DFT results

According to RPBE on rescaled rev-vdW-DF2 geometries, Ni/Si-terminated NiSi(111) with one Si atom 4.9 Å below the surface replaced by O (indexed with b < a < c, O off-site after relaxation) (remark: the same calculation in rev-vdW-DF2 missed its lab check on pure metals; a whole plane shifted sideways, so it may depend on the slab's size) has a ΔE for host + H2O(g) → host with O replacing one Si + H2(g) + Si(s) of 3.16 eV.
According to r²SCAN with spin–orbit coupling, MgNi6Ge6 in P6/mmm (relaxed using the r2SCAN functional) has a ballistic conductance per unit area across the (0001) plane of 0.779 ×10¹⁵ S/m², a ballistic conductance per unit area across the (10-10) plane of 0.433 ×10¹⁵ S/m², a ballistic conductance per unit area across the (11-20) plane of 0.433 ×10¹⁵ S/m² and a ballistic conductance per unit area across the (10-11) plane of 0.541 ×10¹⁵ S/m².
At the ωB97M-V//r²SCAN+rVV10 level, MoF6 adsorbed on a clean amorphous InGaZnO4 surface (coverage 0.86 × 10¹⁴ cm⁻², molecular state) (remark: not checked against measurements; partly dissociated, with a bond stretched by over 18%; one small patch, and a learned potential made the glass; a bond of the surface opens) shows an E_slab+ads − E_slab − E_ads,free of -2.76 eV.
At the transition-state theory on rev-vdW-DF2//r²SCAN+rVV10 level, the reaction O-H* + HfCp(NMe2)3 → O-Hf(C5H5)(NMe2)2* + HNMe2 (HfCp(NMe2)3 = (cyclopentadienyl)tris(dimethylamido)hafnium) at a full inhibitor layer of 2,2,6,6-tetramethyl-3,5-heptanedione (enol) (bound by Hthd + OH* → C11H19O2* + H2O; 1.7 per nm²) on amorphous HfO2 with 6.7 OH per nm² (1.19 nm² cell, gas at 10 Pa) (remark: not checked against measurements; from a constrained structure, not a true saddle; one patch of a glass that a learned potential made; with estimated vibrations) shows an Arrhenius Ea of the reaction from the adsorbed state at 250 °C of 4.50 eV, a log10(k/s⁻¹) from the adsorbed state at 250 °C of -35.2 and a log10 γ (γ = reaction probability per collision) at 250 °C of -48.9.
According to r²SCAN+rVV10, Sr impurity replacing Zr at the 180° DW on (010) in the polar o-phase (Pca2_1) of ZrO2 (defect at (0, 0, 0) of the nonpolar prototype cell, charge state -2, one per 54 Å² of a wall that preserves the tetragonal pattern and polar-layer registry and moves with each O staying in its cation tetrahedron) (remark: not checked against measurements) has a domain-wall motion barrier without the defect, for the same wall area of 0.096 eV.
At the LAK on r²SCAN geometries level, a Ga atom (neighbours O at 1.83, 1.88 and 1.90 Å; H at 1.54 Å; nearest metal Ga at 2.94 Å; 1.54 Å from the defect) at an O vacancy holding one H (charge 0; as H on metal; the missing O was bonded to 2 Ga and 1 Zn; nearest metals Ga at 1.8 Å, Ga at 2.1 Å, Zn at 2.4 Å, Ga at 3.6 Å and Ga at 3.6 Å) in amorphous Ga-Zn oxide (Ga:Zn = 2:1) (remark: a learned potential made the glass; it may ionize in a larger cell; this form is never the stable one in HSE06) shows a Ns↑ − Ns↓ in the atom's PAW sphere of 0.009 electrons, an atomic p spin population (PAW sphere) of 0.012 electrons and a d spin density integrated over the atom's PAW sphere of 0.004 electrons.
According to scalar-relativistic r²SCAN, the Sc + Xe system (two neutral atoms in free space) (most stable electronic state found) has an energy of the HOMO with the atoms 1.2 Å apart of -3.63 eV, an energy of the HOMO with the atoms 1.3 Å apart of -3.40 eV, an energy of the HOMO with the atoms 1.4 Å apart of -2.80 eV, an energy of the HOMO with the atoms 1.5 Å apart of -2.83 eV, an energy of the HOMO with the atoms 1.6 Å apart of -2.57 eV and an energy of the HOMO with the atoms 1.8 Å apart of -2.48 eV.
At the r2SCAN level, an O atom (bonded to 2 In and 1 Zn; 3.75 Å from the defect) at an O vacancy (charge 0; the missing O was bonded to 2 In and 2 Zn; nearest metals Zn at 1.6 Å, Zn at 1.9 Å, In at 2.1 Å, In at 2.5 Å and Ga at 3.4 Å) in amorphous 2:1:1 indium-gallium-zinc oxide (remark: such values missed their lab check; a learned potential made the glass) shows a ¹⁷O QCC (C_Q) of 1.92 MHz and a quadrupole asymmetry parameter η of 0.59.
According to r²SCAN with HSE06 band edges, Ge_Si in α-quartz SiO2 (best-case growth conditions for incorporation, μ_Ge = -3.25 eV and μ_Si = -6.86 eV with the elemental standard states as zero) (remark: an unsure finite-size correction; not checked against measurements) has a formation energy (charge -2, Fermi level at VBM) of 13.48 eV.
According to r²SCAN on HSE06 geometries, the H_i-V_N associate in sinoite (Si2N2O) (charge +1, spin 1/2, about C1 symmetry, nucleus: Si with 1 H at 1.55 Å, 1 O at 1.59 Å and 2 N at 1.69 to 1.71 Å, 3.52 Å from the atom with the most spin, mean of 2 alike) (remark: this charge is never the stable one; the isotropic part lacks core polarization) has an A_iso(²⁹Si) of -199 MHz and a ²⁹Si anisotropic hyperfine parameter b (with A∥ = a + 2b) of -18.2 MHz.
According to HSE06, interstitial Rh in beta-Si3N4 in P63/m (net spin 0 μB at charge -1 and 1 μB at charge -2) (remark: one charge is never the lowest (negative U)) has a ΔQ in the one-dimensional configuration coordinate diagram (-1/-2) of 2.31 amu^½ Å and a maximum displacement of any atom between the q = -1 and q = -2 geometries of 0.17 angstrom.
According to PBEsol, wurtzite GaN with In on 33.3% of the cation sites ((0001) film at -1% biaxial strain, one quasi-random Ga32In16N48 cell) (remark: not checked against measurements) has a piezoelectrically stiffened longitudinal sound velocity along the c axis of 7.15 km s⁻¹.